Computed values

1. PtNi3Co8W4 (I4/mmm, tetragonal): DFT-r2SCAN formation energy 0.1 eV atom⁻¹
2. HfTaNb (P4/nmm): DFT-PBEsol atomic volume 19 Å^3/atom
3. BaSr3Zn2 (C2/m), (110) surface, 4.3 Å film: DFT-r2SCAN electron work function 2.3 eV
4. A15 PtV3 (Pm-3n, cubic), substitutional Bi impurity at the vanadium site, 1 in 24: DFT-PBEsol density of states within about 0.4 eV of the Fermi energy 1.157 states/eV per atom